Simulation summary

Task: estimate the r²SCAN+rVV10 result for tetragonal lithium chlorite (space group P42/ncm) (remark: without LO-TO splitting).
Answer: highest phonon wavenumber at q = 0 (without LO–TO splitting) 842 cm⁻¹

Task: estimate the r²SCAN+U result for Mn3AsO8 (space group P63mc) (remark: has imaginary modes).
Answer: softest phonon mode frequency (negative if unstable) -412 cm⁻¹

Q: What does r²SCAN+rVV10 give for trigonal Ba3Te2Se (space group P-3m1) (temperature: 300 K)?
A: The κ_lat is 5.1 W m⁻¹ K⁻¹, the monoisotopic lattice thermal conductivity is 5.2 W m⁻¹ K⁻¹, the phonon thermal conductivity for a grain size of 100 nm is 3.7 W m⁻¹ K⁻¹, the lattice thermal diffusivity is 5.1 mm²/s, the C_V is 1.00 MJ/(m³ K) and the mode-heat-capacity-weighted average anharmonic linewidth as a percentage of frequency is 0.96.

Task: estimate the HSE06 + spin-orbit coupling result for negative charge carriers (e⁻) in triclinic C2H3KN8O2 (space group P-1).
Answer: Seebeck coefficient at 900 K and a carrier concentration of 1e+18 cm⁻³ -739 μV K⁻¹, Seebeck coefficient at 900 K and a carrier concentration of 1e+19 cm⁻³ -540 μV K⁻¹, Seebeck coefficient at 900 K and a carrier concentration of 1e+20 cm⁻³ -342 μV K⁻¹ and Seebeck coefficient at 900 K and a carrier concentration of 1e+21 cm⁻³ -143 μV K⁻¹